Computed values

DFT-HSE06 run on single H trapped at an O vacancy in amorphous In–Mg–O with an In:Mg cation ratio of 5:1, mean over sites (remark: a learned potential made the glass; not checked against measurements) finished: lowest saddle-point energy relative to the metal-bound H state for a single hop to a hydroxyl, q = +1 = 1.12 eV
DFT-HSE06 run on interstitial F in amorphous InGaZnO4, mean over sites (remark: a learned potential made the glass; not checked against measurements; a lower hop is often missed; one hop doesn't show how mobile it is) finished: minimum single-hop activation energy for F migration, q = -1 = 1.08 eV